First-principles data

- calcium vanadium oxide Ca2V3O8 [C2/m, No. 12]: r2SCAN+U fit to orders, mean field MFA Curie temperature from a fit to different magnetic orderings 79 K
- sodium thallium scandium fluoride NaTl2ScF6 [Fm-3m, No. 225]: r2SCAN atomic volume 16 Å^3/atom
- LiGaC2O6 [R-3, No. 148]: r2SCAN magnetic moment per atom 0.0 μ_B/atom
- magnesium manganese sulfide MgMnS2 [Imm2, No. 44]: r2SCAN+rVV10 formation energy per atom -1.4 eV atom⁻¹